DFT results

dangling bond of Si3≡Si• type near the Si(001)/HfSiO4 interface, 0.6 Å into the Si from interface 1, the upper (001) face of Si against HfSiO4, total charge 0, reaction: among the atoms of Si• + HCl, a step that breaks Cl-H and forms Si-H | RPBE (remark: one path at one site in one model; not checked against measurements) | IS energy referenced to the separated reactants, neutral dangling bond and gas-phase HCl 1.32 eV